DFT results

- Hf4NiGe (space group I422): HSE06 hybrid DFT density of states within about 0.2 eV of the Fermi level 0.817 states/eV per atom
- orthorhombic In2RhLa(001) (space group Cmcm, orthorhombic), 15.8 Å slab: HISS density of states within about 0.2 eV of the Fermi level 0.414 states/eV per atom
- orthorhombic AlY4Se2(010) (space group Cmcm, orthorhombic), 13.2 Å slab: r2SCAN meta-GGA density of states within about 0.2 eV of the Fermi level 0.853 states/eV per atom
- hexagonal GaAu(11-20) (space group P6_3/mmc, hexagonal), 9.6 Å slab: HSEsol density of states within about 0.2 eV of the Fermi level 0.335 states/eV per atom